Crystal, Space group, Functional, Remark, Result
La2NiSi, "R3m, #160", GGA-PBEsol, doubtful, "Drude plasma energy (along c) 2.494 eV; resistivity times mean free path, ρλ (along c) 29.42 10⁻¹⁶ Ω m²"
ordered HgSe0.4Te0.6, "R3m, #160", LAK, doubtful: it includes the strain energy of another functional's geometry, formation energy 0.0 eV/atom
ZrPtS3Te, "P3m1, #156", HSE, doubtful: it includes the strain energy of another functional's geometry, formation energy -0.9 eV/atom
ordered In0.6Ga0.2Al0.2P, "R3m, #160", vdW-DF3-opt2, -, calculated smallest direct gap 0.583 eV